First-principles data

We ran PBEsol on r2SCAN+rVV10 geometries on rutile TiO2 with 1 Zr for Ti in 8 formula units ((110) film clamped to the lattice of SnO2, space group Cm, the ideal rutile cell's axes a ≤ b) (remark: this method missed its lab check; functionals give different space groups; for one orientation of the dopants) and found that its optical permittivity along a is 6.46, its optical permittivity along b is 6.46 and its optical permittivity along c is 7.20. When single Ta adatom on a free-standing pristine 1T-HfSe$_{2}$ monolayer is calculated with rev-vdW-DF2 on r2SCAN+rVV10 geometries (remark: the same calculation in r2SCAN+rVV10 missed its lab check; may not be converged), the binding energy (at its deepest site, against the free atom, positive if bound) is 5.20 eV and the energy relative to the free atom (at the transition state for passing through) is -3.90 eV. We ran r2SCAN+rVV10 on Pt(MeCp)Me3 adsorbed on bare Ru(0001) (coverage 0.99 per nm², reacted: split into PtC2H6 (on Ru), C6H7 (on Ru) and CH3 (on Ru), 6 Pt-C bonds opened) (remark: this method missed its lab check; other products may be lower) and found that its reactive adsorption energy from the gas (negative if exothermic) is -5.11 eV. When GaN (P63mc) (wurtzite structure, in tension along [10-10], other stresses relaxed) is calculated with PBEsol, the true tensile stress (at 15% tensile strain) is 35.6 GPa, the true tensile stress (at 17.5% tensile strain) is 38.2 GPa, the true tensile stress (at 18.8% tensile strain) is 38.4 GPa, the true tensile stress (at 20% tensile strain) is 38.4 GPa, the true tensile stress (at 21.2% tensile strain) is 36.9 GPa and the true tensile stress (at 22.5% tensile strain) is 32.5 GPa.